First-principles data

| crystal | space group | case | theory | remark | result |
|---|---|---|---|---|---|
| isolated Cr⁰–La⁰ atom pair | - | collision: head-on, energy: CM frame, electronic state: lowest found | scalar-relativistic MP2 | not checked against measurements; less sure, as one determinant describes the pair poorly; far from CCSD(T), as second order isn't enough | distance of closest approach (at 3 eV) 1.661 Å |
| cyclopentadienyl (Cp) adlayer on Al/Sc-terminated Al3Sc(111) | - | slab cell with a surface area of 2.03 nm² | rev-vdW-DF2 | the surface itself rearranges | work function (3.0 per nm²) 4.02 eV; mean Bader charge per adsorbate (3.0 per nm²) -0.62 e; work function (3.4 per nm²) 4.08 eV; mean Bader charge per adsorbate (3.4 per nm²) -0.63 e |
| AlN(10-10) (clean surface) | - | O atom (bonded to H and C, and to Al of the surface) of intact adsorbed EtOH, 1.08 nm⁻² coverage | r2SCAN on r2SCAN+rVV10 geometries | at best metastable, as a reacted form is lower | Bader charge of O (ground state) -1.31 e; Bader charge of O (with the core hole, counting its charge) -0.84 e; adsorbate's gain of Bader electrons with the core hole (which overstates the charge transfer) 0.19 |
| dissociation of MoH2Cl⁻ into MoHCl⁻ and H in the gas phase | - | - | ωB97M-V//ωB97X-D3(BJ) | not checked against measurements | dissociation energy at 0 K 2.67 eV |
| layered Sr-doped Pca2₁ HfO2, Sr on 6.25% of cation sites filling adjacent cation planes ⊥ b in turn, with compensating vacancies on 3.12% of O sites | - | homogeneous switching, Pca2_1 → Pbcm → Pca2_1 with O crossing the cation planes, stress-free Hf30Sr2O62 cell | HSE06 on r2SCAN+rVV10 geometries | - | calculated band gap (at the transition state) 4.2 eV |
| CuAl2 (copper dialuminide) | I4/mcm, No. 140 | C_i–C_i defect pair, 96-site supercell of the θ phase, d(C–C) = 3.16 Å, 2 host atoms adjacent to both, CN(C–Al) = 5 for each C | RPBE on rescaled r2SCAN geometries | not checked against measurements | binding energy (positive if they attract) -0.295 eV |
| the gas-phase dissociation In(NCO) → In + NCO | - | - | PBE0-D3(BJ)//ωB97X-D3(BJ) | not checked against measurements | bond dissociation energy at 0 K 4.12 eV |
| perovskite SrTiO3 with 1 Sc for Ti and 1 Ta for Ti in 4 formula units | - | lowest arrangement found, stress-free, space group P1, pseudocubic axes a ≤ b ≤ c, single domain at 0 K and fixed strain | DFT (LDA) | the same calculation in r2SCAN+rVV10 missed its lab check; functionals disagree on how polar it is; seems to include a switch that may be irreversible; the cell is polar, so this may be a frozen ferroelectric's response; omits the quantum motion that keeps real SrTiO3 non-polar | permittivity between fields of ±1 MV/cm (along b) 150; polarization induced by 1 MV/cm (along b, in the stiffer sense) 8.85 μC/cm²; energy density stored at 1 MV/cm (along b, in the stiffer sense) 3.46 J/cm³; polarization induced by 1 MV/cm (along b, in the softer sense) 17.54 μC/cm²; energy density stored at 1 MV/cm (along b, in the softer sense) 3.43 J/cm³ |
| Si2N2O (disilicon dinitride oxide) | Cmc2_1, No. 36 | F–vacancy complex (FO–VN), charge -1, spin 1/2, about C1 symmetry, nucleus: Si with 1 O at 1.64 Å, 2 N at 1.74 to 1.76 Å and 1 Si at 2.52 Å, 3.6 Å from the atom with the most spin | PBEsol on HSE06 geometries | the isotropic part lacks core polarization | isotropic ²⁹Si hyperfine coupling a -257 MHz; axial ²⁹Si hyperfine coupling b (A∥ = a + 2b) -10.2 MHz |
| Ru(acac)3* → Ru(acac)2* + acac* on H-precovered Ru(0001) (7.5 H/nm²) | - | 1.59 nm² cell, acac: acetylacetonate | rev-vdW-DF2 | this method missed its lab check on clean surfaces' barriers; any barrier to entering the layer is left out; DFT didn't follow the whole path | energy of the transition state relative to the gas-phase reactant -2.51 eV |
| isolated Ar⁰–Pb⁰ atom pair | - | collision: head-on, energy: CM frame, electronic state: lowest found | scalar-relativistic ωB97M-V | not checked against measurements | distance of closest approach (at 300 eV) 0.882 Å; distance of closest approach (at 1000 eV) 0.634 Å; distance of closest approach (at 3000 eV) 0.4426 Å |
| 4H-carborundum | - | Cl–O complex (Cl_C–O_i), 4H polytype, charge 0, spin 1/2, on the quasi-cubic site of C, about Cs symmetry, nucleus: C with 4 Si at 1.87 to 1.89 Å, 4.34 Å from the atom with the most spin, mean of 2 alike | DFT-HSE06 | - | principal ¹³C hyperfine value (smallest in size) 30.9 MHz; principal ¹³C hyperfine value (middle in size) 30.9 MHz; principal ¹³C hyperfine value (largest in size) 34.1 MHz; core-polarization part of the isotropic ¹³C hyperfine coupling -0.24 MHz |
| bare GaAs(110) | - | C atom (bonded to H, N and C; one of 2 alike) of intact adsorbed pyridine, coverage 0.74 per nm² | r2SCAN on r2SCAN+rVV10 geometries | less sure, as electrons probably drifted into a level that the hole pulls down | Bader charge of C (with the core hole, counting its charge) -0.70 e; adsorbate's gain of Bader electrons with the core hole (which overstates the charge transfer) 0.39 |
| gaseous MoO2(OMe) | - | name: methoxodioxomolybdenum | ωB97M-V//ωB97X-D3(BJ) | - | change in the cation's energy on relaxing from the neutral's geometry -0.34 eV; change in the anion's energy on relaxing from the neutral's geometry -0.21 eV |
| extra Mo atom in fluorosilicate glass (SiOF) with 7% F | - | net charge +3, Fermi energy at midgap, cell average over ground-state sites | r2SCAN+rVV10 on r2SCAN geometries | not checked against measurements; the glass is a bond-switching model | solution energy (against bulk Mo) 8.32 eV; solution energy (against a free Mo atom) 2.33 eV |
| Cu(111) with adsorbed CH2F2 and no other surface species or termination layer | - | molecular adsorption, coverage 1.14 nm⁻² | rev-vdW-DF2 | the same calculation in r2SCAN+rVV10 missed its lab check | adsorption energy (negative if bound) -0.17 eV |
| SiI3CH3 adsorbate on TaSi2(10-12), Si-terminated | - | - | r2SCAN+rVV10//rev-vdW-DF2 | the same calculation in rev-vdW-DF2 missed its lab check | adsorption energy (negative if bound) -0.67 eV; formation energy (against CH4(g), SiH4(g), HI(g) and H2(g)) -2.70 eV |
| amorphous In-Ga-Zn-O (In:Ga:Zn = 1:2:1) | - | O atom (bonded to 2 In, 1 Ga and 1 Zn; 3.96 Å from the defect) at interstitial H (charge -1; as H on metal; nearest metals Zn at 1.6 Å, In at 1.9 Å, Ga at 2.8 Å, In at 2.9 Å and In at 2.9 Å) | LAK on r2SCAN geometries | such values missed their lab check; a learned potential made the glass; usually not the lowest form at this charge | quadrupole coupling C_Q of ¹⁷O 2.63 MHz |
| the aqueous cleavage of the Si-O bond of Si(OH)3-OSi(OH)3 (a cluster model of SiO2) by H2SO4 | - | 3 further explicit waters, etchant at 1 mol/L, its parts already together, associative path | ωB97M-V/SMD//B3LYP-D4 | this method missed its lab check | electronic energy of the reactant complex relative to the separated reactants -68.7 kJ/mol; electronic energy of the first transition state relative to the separated reactants (Si-O forms and H transfer) -12.5 kJ/mol; electronic energy of the first intermediate relative to the separated reactants (adduct) -14.9 kJ/mol; electronic energy of the second transition state relative to the separated reactants (H transfer) -5.1 kJ/mol; electronic energy of the second intermediate relative to the separated reactants (adduct) -15.9 kJ/mol; electronic energy of the third transition state relative to the separated reactants (Si-O breaks) -8.8 kJ/mol |
| Cu3Al | Pmmn | averaged over orientations, single crystal with fully diffuse surfaces, with the a axis shorter than b | r2SCAN + a Boltzmann size-effect model | not checked against measurements; its bulk resistivity comes from a calculation that missed its lab check | square-wire resistivity at 295 K (5 nm wide) 20.0 μΩ cm; square-wire resistivity at 295 K (10 nm wide) 12.4 μΩ cm; square-wire resistivity at 295 K (20 nm wide) 8.45 μΩ cm; square-wire resistivity at 295 K (50 nm wide) 6.06 μΩ cm |
| monoclinic (P21/c) ZrO2 with Ge on 9.38% of the cation sites | - | stress-free, one quasi-random Zr29Ge3O64 cell | r2SCAN+rVV10 | the monoclinic phase is strongly distorted | density 5.801 g/cm³; effective polar phonon frequency 342 cm-1 |
| (001) silicon with HfO2 over an interlayer of SiO2 | - | O atom (bonded to 2 Si at 1.59 to 1.67 Å with an angle of 138°; 1.6 Å from the defect's centre; 0.1 Å into the Si from the Si/SiO2 interface at the channel's lower face) at a Si dangling bond (backed by two Si and one O) (charge +1; 1.0 Å into the Si from the Si/SiO2 interface at the channel's lower face) in a stack | HSE06 ΔSCF | atoms' shifts narrowly missed their lab check; one small model of the interface | core-level O 1s binding-energy shift (relative to the same atom without the defect) 0.72 eV |
| tetragonal (P42/nmc) ZrO2 with Yb on 12.5% of the cation sites and compensating vacancies on 3.12% of the O sites | - | stress-free, one quasi-random Zr28Yb4O62 cell | DFT-HSE06 | the same calculation in r2SCAN+rVV10 missed its lab check | mean static permittivity (at fixed strain) 33.8; lowest principal static permittivity (at fixed strain) 24.9; middle principal static permittivity (at fixed strain) 37.2; highest principal static permittivity (at fixed strain) 39.3 |
| amorphous InGaZnO4 with a low mass density of 5.53 g cm⁻³ | - | Ga atom (bonded to 4 O at 1.78 to 1.88 Å), melt-quench model no. 3, without defects | LAK on r2SCAN geometries | such values missed their lab check; a learned potential made the glass; the sign means little, as η is near 1 | quadrupole coupling C_Q of ⁷¹Ga 23.3 MHz |
| α-quartz SiO2(0001) with 9.7 geminal silanols per nm² | - | etch step (*O)SiF3 + Cl2(g) → *OCl + SiClF3(g) (Cl2 breaking the last Si-O back bond; once the site has reacted with 1 HF), 1.44 nm² cell | rev-vdW-DF2//r2SCAN+rVV10 | r2SCAN+rVV10 missed its lab check on barriers; a lower path may exist | activation barrier (from the adsorbed state) 2.75 eV; transition-state energy (relative to the separated reactants) 2.56 eV; reverse barrier (from the adsorbed products) 1.50 eV; overall barrier (largest rise from any state to a later one, desorption included) 2.75 eV |
| beta-Ga2O3 | C2/m | C on O's site next to interstitial H, charge 0, spin 1/2, on the O site with 3 Ga at a mean 1.91 Å, about Cs symmetry, nucleus: Ga with 4 O at 1.83 to 1.87 Å, 3.51 Å from the atom with the most spin, mean of 2 alike | DD-PBE0 on HSE06 geometries | this charge is never the stable one; the isotropic part lacks core polarization | isotropic ⁶⁹Ga hyperfine coupling a -7.55 MHz; axial ⁶⁹Ga hyperfine coupling b (A∥ = a + 2b) 0.30 MHz |
| dissociation of adsorbed CH3C(CH)O into CH2C(CH)O* and H* on Si-terminated NiSi2(111) | - | - | harmonic transition-state theory on r2SCAN+rVV10//rev-vdW-DF2 | the same calculation in rev-vdW-DF2 missed its lab check on barriers | log10 of the forward rate constant in s⁻¹ (200 °C) 2.2; log10 of the forward rate constant in s⁻¹ (300 °C) 3.9; log10 of the forward rate constant in s⁻¹ (400 °C) 5.1; log10 of the backward rate constant in s⁻¹ (300 °C, per site at unit coverages) 8.0 |
| diamond cubic elemental silicon | Fd-3m, No. 227 | Au–H complex (Au_Si–H_i), charge 0, spin 1, about Cs symmetry, nucleus: Si with 4 Si at 2.36 Å, 5.97 Å from the atom with the most spin, mean of 2 alike | DD-PBE0 on HSE06 geometries | the ground state is unsure | net spin on the atom (in its Voronoi cell) 0.035 electrons |
| monoclinic hafnium dioxide | P2_1/c, No. 14 | missing Hf atom (VHf), total magnetization (μB): 1 for q = -1, 0 for q = -2, metastable minimum for q = -2 | DD-r2SCAN | one charge is never the lowest (negative U); such values missed their lab check | relaxation energy (charge -1, from the geometry of charge -2) 1.82 eV; relaxation energy (charge -2, from the geometry of charge -1) 2.02 eV |
| amorphous In-Ga-Zn oxide (In:Ga:Zn = 2:1:2) | - | O atom (bonded to 1 In, 1 Ga and 2 Zn; 2.94 Å from the defect) at an O vacancy holding one H (charge -1; as H on metal; the missing O was bonded to 1 In, 1 Ga and 1 Zn; nearest metals Ga at 1.8 Å, Zn at 2.0 Å, In at 2.5 Å, Zn at 3.0 Å and Zn at 3.3 Å) | HSE06 on r2SCAN geometries | such values missed their lab check; a learned potential made the glass; it may ionize in a larger cell; metals trap two of the electrons, and in HSE06 such forms are almost never as stable as charge +1; includes a lasting rearrangement of the glass; the sign means little, as η is near 1 | quadrupole coupling C_Q of ¹⁷O 2.26 MHz |
| W | Im-3m | free-standing 1.04 nm diameter [110] nanowire, 24 atoms per repeat | DFT-r2SCAN | this method missed its lab check on elements' work functions; magnetic here, unlike the bulk, perhaps spuriously | work function 4.34 eV |
| MoSi2 (moly disilicide) | I4/mmm, No. 139 | C11b crystal, stretched in the [100] direction, cell otherwise free to relax | DFT-r2SCAN | past the first instability in r2SCAN | transverse strain (perpendicular to the load and to [010], at 15% tensile strain) -1.6 %; transverse strain (perpendicular to the load and to [010], at 16.4% tensile strain) -1.7 %; transverse strain (perpendicular to the load and to [010], at 17.5% tensile strain) -1.8 %; transverse strain (perpendicular to the load and to [010], at 18.1% tensile strain) -1.8 %; transverse strain (perpendicular to the load and to [010], at 18.8% tensile strain) -1.8 %; transverse strain (perpendicular to the load and to [010], at 20% tensile strain) -1.6 % |